First-principles data

α-cristobalite SiO₂(101) slab with 4.9 single Si–OH groups per square nanometer of surface, reaction Zn-O-H* + TiCl4 → Zn-O-TiCl3* + HCl (next cycle's ligand exchange; following O-H* + ZnMe2 → O-ZnMe* + CH4 and then O-ZnMe* + H2O → O-Zn(OH)* + CH4; the grafted Zn is bonded to one O and one OH of the surface), 1.63 nm² supercell
functional: r²SCAN+rVV10
remark: other bonds change too
transition-state shift in the cell's outward dipole with respect to the surface before the reaction step: -0.50 e Å

Si(100)-2×1 with the dangling bond of every dimer atom saturated by one H, etch step (*Si)2(*SiH)Si• + BCl3(g) → (*Si)2(*SiH)SiCl + BCl2(g) (the dangling bond taking Cl from BCl3), 1.18 nm² surface cell
functional: r²SCAN+rVV10
difference in outward supercell dipole between the transition state and the starting surface (TS minus surface): -0.37 e Å
partial atomic charge (Hirshfeld) of the reacting Si in the transition structure: 0.09 e
partial atomic charge (Hirshfeld) of the reacting B in the transition structure: 0.05 e
partial atomic charge (Hirshfeld) of the reacting Cl in the transition structure: -0.02 e
outward surface dipole change per cell from before to after the step, with any gas-phase product removed: -0.12 e Å